DFT results

Q: What does HSE06 give for CsIn2Te4 in I422?
A: The calculated band gap is 0.00 eV.

Task: estimate the HSE06 result for hexagonal barium stannate in No. 194.
Answer: calculated band gap 3.52 eV
Experiment gives BaSnO3 (Pm-3m) a band gap of 3.0 eV.